Computed values

Within r²SCAN, a (100) film of MgAgCu2 (about 10 Å thick ({110} on the underlying tetragonal axes), with Pd for the outermost Ag) (remark: doubtful) is found to have a DOS within ~0.2 eV of EF of 0.300 states/eV per atom.
The (101) surface of Sr4Ag in I4/m (11.2 Å film) was studied in HSE06, where its WF equals 2.46 eV.
Within HSE12+SOC, a (10-10)-oriented Ba2MgF6 surface in #164 (9.9 Å thick film) is found to have a calculated Eg (direct) of 7.312 eV.
Within PBEsol, Sb substituting for Sn (site 2 of 2) in CaPd12Sn3 in P4/mmm (1 in 6) is found to have an energy of substitution of 0.33 eV.